Simulation summary

r2SCAN+rVV10 run on RbNa3Ca4Cl12 (Im-3) finished: electron density-of-states effective mass = 0.43 m_e, conduction band effective density of states N_c at 300 K = 7.1e+18 cm⁻³, energy difference between the first and second conduction bands = 0.57 eV, hole eff. mass = 5.7 m_e, hole DOS effective mass = 11 m_e, N_V (300 K) = 9e+20 cm⁻³
r2SCAN run on Cs2RbPbF6 (#166) finished: calculated minimum direct energy gap = 1.77 eV, bandgap calculated with spin–orbit coupling (SOC) = 1.73 eV
r2SCAN run on LaCuAlGe2 (#119) finished: Bader volume averaged over La sites = 22.4 Å³, Bader volume averaged over Cu sites = 15.5 Å³, Bader volume averaged over Al sites = 8.9 Å³, Bader volume averaged over Ge sites = 24.9 Å³
r2SCAN shifted to the HSE06 gap with spin–orbit coupling run on Bi2ZnTiO6 (Amm2) finished: E_onset (direct absorption, α = 1/μm) = 3.87 eV, calculated excess of the optical onset over the energy gap = 0.27 eV, E_onset (direct absorption, α = 10/μm) = 4.38 eV, absorption coefficient at 589 nm from direct transitions = 0.00 per μm, limiting efficiency of a 0.5-micrometre-thick solar cell based on the direct absorption spectrum = 0.1 %
r2SCAN+U run on Li2CrV3O8 (#15) finished: effective mass m_n* for electrons 4° away from the c axis = 1.6 m_e, effective electron mass in the b direction = 2.7 m_e, m_n* at 4° to the bc-plane normal = 10 m_e
r2SCAN run on TaPd6Ga (#123) finished: heat of formation = -0.5 eV/atom
r2SCAN run on Sc4PtZn3 (Pmmm) finished: Bader volume averaged over Sc sites = 11.6 Å³, Bader volume averaged over Pt sites = 29.0 Å³, Bader volume averaged over Zn sites = 23.3 Å³
r2SCAN+U run on Fe5O7 (Cm) finished: effective electron mass in the b direction = 0.92 m_e, a-axis electron effective mass = 18 m_e